HSE06 on r²SCAN+rVV10 geometries predicts that a free-standing (010) slab of monoclinic (P21/c) ZrO2 with 6 cation layers (uncapped, biaxial strain: -1.5%) (remark: not checked against measurements; the k-mesh can miss a band edge) has an energy from the valence band maximum to the vacuum level (average of both surfaces) of 9.04 eV, an Eea averaged over the two sides of 3.89 eV and a theoretical bandgap energy (counting any surface states) of 5.14 eV. one-shot HSE06 on r²SCAN+rVV10 orbitals and geometries gives a free-standing (-101) slab of monoclinic (P21/c) HfO2 with 4 cation layers (without adsorbed species) (remark: not checked against measurements; the film left that phase as it relaxed, and what it became depends on the search; the k-mesh can miss a band edge) an energy from the valence band maximum to the vacuum level (average of both surfaces) of 7.47 eV, an Eea averaged over the two sides of 1.58 eV and a theoretical bandgap energy (counting any surface states) of 5.89 eV. r²SCAN+rVV10 gives a free-standing (101) film of 8 cation layers cut from polar orthorhombic (Pca21) Hf0.5Zr0.5O2 (polar axis c, Hf and Zr in alternate planes, 1×2 cell, with 3 × (OH⁻ added on the positive face and H⁺ added on the negative face) per 74 Å² cell) (remark: the same calculation in HSE06 missed its lab check; sensitive to the arrangement of H; the k-mesh can miss a band edge) a bulk-based ionization potential (IP) of the positive polar face of 6.44 eV and a depth of the bulk valence band maximum below the vacuum level of the negative polar face of 5.43 eV.